CaTiO3 (space group P4mm) | DFT-r2SCAN | formation energy -3.40 eV per atom [observed: CaTiO3 (β): formation enthalpy -1660.6 kJ/mol (298 K)]
SnSi2CGe2 (space group P3m1) | optB86b-vdW | formation energy 0.28 eV per atom
KSn3P3 (space group Pnma) | DFT-PBEsol (remark: doubtful: it includes the strain energy of another functional's geometry) | formation energy -0.18 eV per atom
ZrNbC2 (space group R-3m) | DFT-PBE | formation energy -0.80 eV per atom